Pnnm FeSe2(101) on Fm-3m SrO(100)
functional: r²SCAN+rVV10
work of separation (WoS): 0.446 J/m²
minimum distance across the interface d_min: 3.33 angstrom
interface dipole (ID): 0.887 eV

Pm-3m LaSn3(100) on P213 CoSi(100)
functional: r²SCAN+rVV10
work of separation (WoS): 2.21 J/m²
minimum distance across the interface d_min: 2.41 angstrom
contact potential difference Φ(LaSn₃) − Φ(CoSi): -1.32 eV

cubic ZrO₂(110) on top of YN(100)
functional: r²SCAN+rVV10
work of separation (WoS): 2.19 J/m²
minimum distance across the interface d_min: 2.29 angstrom
interface dipole (ID): 0.819 eV

Ag(111) on top of BaMg₂As₂(0001)
functional: r²SCAN+rVV10
remark: this method failed a lab check: work of separation
work of separation (WoS): 1.13 J/m²